Calculated properties

orthorhombic CaRh2B2 (space group Fddd, orthorhombic) by PBEsol → density of electronic states g(E) within roughly 0.2 eV on either side of the Fermi level 0.191 states/eV per atom
orthorhombic CaNi2P4(100) (space group Fddd, orthorhombic), 6.4 Å slab by r2SCAN+rVV10 → density of electronic states g(E) within roughly 0.2 eV on either side of the Fermi level 0.481 states/eV per atom
Ta5W6Mo (space group Immm), (001) surface, 20.3 Å film by HSEsol → density of electronic states g(E) within roughly 0.2 eV on either side of the Fermi level 0.543 states/eV per atom
NiFe, (110) film, about 9 Å thick ({100} on the underlying cubic axes), with Ru for the outermost Fe by WC → density of electronic states g(E) within roughly 0.2 eV on either side of the Fermi level 1.353 states/eV per atom, spin polarization near EF 7.65 %, maximum site-projected spin moment 2.573 Bohr magnetons
monoclinic Ca2Ag3In2(100) (space group C2/m, monoclinic), 5.1 Å slab by r²SCAN (remark: doubtful) → density of electronic states g(E) within roughly 0.2 eV on either side of the Fermi level 0.504 states/eV per atom
Ti2Al (space group Pnma), (100) surface, 10.2 Å film by HSE06 → density of electronic states g(E) within roughly 0.2 eV on either side of the Fermi level 0.543 states/eV per atom
hexagonal HfPdAs(10-10) (space group P-62m, hexagonal), 23.0 Å slab by PBEsol → density of electronic states g(E) within roughly 0.2 eV on either side of the Fermi level 0.624 states/eV per atom
orthorhombic Pt3Ni4 (space group Immm, orthorhombic) by OFR2 → density of electronic states g(E) within roughly 0.2 eV on either side of the Fermi level 1.257 states/eV per atom, spin polarization near EF -63.45 %, maximum site-projected spin moment 0.776 Bohr magnetons
tetragonal ordered Ta0.8Nb0.2(001) (space group I4/m, tetragonal), 8.2 Å slab by HSE06 (remark: doubtful) → density of electronic states g(E) within roughly 0.2 eV on either side of the Fermi level 0.538 states/eV per atom
triclinic ordered Mg2In2.5Ga0.5(100) (space group P-1, triclinic), 10.2 Å slab by HSE06 → density of electronic states g(E) within roughly 0.2 eV on either side of the Fermi level 0.395 states/eV per atom
monoclinic Ca2O2Cl3(010) (space group C2/m, monoclinic), 6.0 Å slab by HSE06 → density of electronic states g(E) within roughly 0.2 eV on either side of the Fermi level 0.438 states/eV per atom
HfMoN2 (space group P-6m2), (11-20) surface, 8.8 Å film by r²SCAN → density of electronic states g(E) within roughly 0.2 eV on either side of the Fermi level 0.450 states/eV per atom
Ca3PdCu, (010) film, about 8 Å thick (on the ordered crystal's own axes), with Ba for the outermost Ca by r²SCAN → density of electronic states g(E) within roughly 0.2 eV on either side of the Fermi level 0.560 states/eV per atom
La5FeAg2, (010) film, about 12 Å thick (on the ordered crystal's own axes), with Ce for the outermost La by r²SCAN → density of electronic states g(E) within roughly 0.2 eV on either side of the Fermi level 1.349 states/eV per atom
tetragonal Ti3Rh2Pd(101) (space group P4/mmm, tetragonal), 11.2 Å slab by HSE12s → density of electronic states g(E) within roughly 0.2 eV on either side of the Fermi level 0.583 states/eV per atom
Pd8AuZn2 (space group C2/m), (001) surface, 5.9 Å film by r²SCAN → density of electronic states g(E) within roughly 0.2 eV on either side of the Fermi level 0.702 states/eV per atom
AuAg5Zn6 (space group C2/m), (100) surface, 20.3 Å film by PBEsol → density of electronic states g(E) within roughly 0.2 eV on either side of the Fermi level 0.287 states/eV per atom
Pt3Cu4 (space group C2/m), (001) surface, 12.2 Å film by r2SCAN+SOC → density of electronic states g(E) within roughly 0.2 eV on either side of the Fermi level 0.585 states/eV per atom
monoclinic Ta2MoGe2Si4(001) (space group C2, monoclinic), 13.2 Å slab by r2SCAN+SOC → density of electronic states g(E) within roughly 0.2 eV on either side of the Fermi level 0.548 states/eV per atom
tetragonal Zr4Al(110) (space group I4/m, tetragonal), 19.8 Å slab by LDA → density of electronic states g(E) within roughly 0.2 eV on either side of the Fermi level 1.368 states/eV per atom
hexagonal LaV6Sn6(10-11) (space group P6/mmm, hexagonal), 12.7 Å slab by BLYP → density of electronic states g(E) within roughly 0.2 eV on either side of the Fermi level 0.692 states/eV per atom
HfNi2As2 (space group P-3m1), (11-20) surface, 5.9 Å film by vdW-DF-C09 → density of electronic states g(E) within roughly 0.2 eV on either side of the Fermi level 0.683 states/eV per atom
tetragonal Ca3Ag2Zn (space group P4/mmm, tetragonal) by LDA → density of electronic states g(E) within roughly 0.2 eV on either side of the Fermi level 0.780 states/eV per atom
hexagonal LaHg2(11-20) (space group P6/mmm, hexagonal), 12.5 Å slab by rev-vdW-DF2 → density of electronic states g(E) within roughly 0.2 eV on either side of the Fermi level 0.847 states/eV per atom